Compound; Symmetry; System; Method; Result
C₇H₅NO₅; P-1, No. 2; under biaxial strain of -1.6% in the (100) plane; rVV10; "strain energy per atom 0.435 meV per atom; avg. in-plane stress (+ = tension) -0.455 GPa"
TaCo₆Cu; P4/mmm, No. 123; +2% uniaxial strain parallel to [001]; MACE-MPA-0 (machine-learned potential); "strain energy per atom 1.903 meV per atom; σ (uniaxial, tension positive) 2.890 GPa"
Ga4Al4Se7S; P3m1; +3% biaxial strain in the (0001) plane; rVV10; "strain energy per atom 14.04 meV per atom; avg. in-plane stress (+ = tension) 2.818 GPa"
Zn₂PN₃; Cmc2₁, No. 36; under biaxial strain of +2% in the (001) plane; PET-OMAD-S (machine-learned potential); "strain energy per atom 9.569 meV per atom; avg. in-plane stress (+ = tension) 7.117 GPa"